DFT results

1. Ru(cyclo[CH2CHCHCHCHCH])(CO)3 adsorbed on Ru(0001) precovered with 10.1 O per nm², 1.59 nm² cell: r²SCAN+rVV10//rev-vdW-DF2 (remark: the same calculation in rev-vdW-DF2 missed its lab check on clean surfaces; an adsorbed state may be short-lived) adsorption energy penalty vs. the clean surface (positive = weaker binding) 2.77 eV